We ran r2SCAN meta-GGA on hexagonal Na1 Nb1 S2 (space group P63/mmc) and found that its shear modulus of elasticity is 54.6 GPa, its elastic modulus (E) is 134 GPa, its ν is 0.23, its crystallographic density Dx is 4.18 g/cm³, its inverse volume compressibility is 82.7 GPa and its universal elastic anisotropy index is 0.14. When SrZn2F6 (space group P-31m) is calculated with r2SCAN meta-GGA, the shear modulus of elasticity is 26.4 GPa, the elastic modulus (E) is 70.9 GPa, the ν is 0.34, the crystallographic density Dx is 4.34 g/cm³, the inverse volume compressibility is 73.6 GPa and the universal elastic anisotropy index is 1.3.